formula	symmetry	case	functional	mean atomic volume [Å3/atom]
monoclinic Si4GeCSn2	Cm, #8	(001) in-plane biaxial strain of +0.75%	DFT (LDA)	20.2